Computed values

Formula	Symmetry	Functional	Result
CaIrO3-type NaMgF3	-	hybrid DFT (HSE06)	calculated band gap E_g 9.36 eV
Sr23Ca8AgO32	P4/mmm	r2SCAN0	calculated band gap E_g 1.84 eV
PuCu5Al7	Imm2, No. 44	r2SCAN, from the Fermi surface	average plasma frequency 3.19 eV
Ba2InTaO6	Fm-3m	r2SCAN (on a learned potential's structures, which DFT didn't relax again where its forces were small, with any size correction from that potential's own relaxations)	hydrogen interstitial migration energy for three-dimensional diffusion 0.476 eV